| formula | space group | method | excess of the least direct gap over the band gap by DD-r2SCANH [eV] |
|---|---|---|---|
| AgAlTe2 | I-42d | DD-r2SCANH with spin-orbit coupling | 0.00 |
| CsAsSe2 | C2/c | DD-r2SCANH with spin-orbit coupling | 0.12 |
| Lu6Y4Te15 | C2/m | DD-r2SCANH with spin-orbit coupling | 0.73 |
| Mg2ZnTe3 | Cc | DD-r2SCANH with spin-orbit coupling | 0.00 |
| CsCuZrSe2S | Cmcm | DD-r2SCANH with spin-orbit coupling | 0.00 |
| ZnAl2SiN4 | Cm | DD-r2SCANH with spin-orbit coupling | 0.16 |
| LuHf2O5I | P2_1/c | DD-r2SCANH with spin-orbit coupling | 0.08 |
| K2HgTe | Fm-3m | DD-r2SCANH with spin-orbit coupling | 0.00 |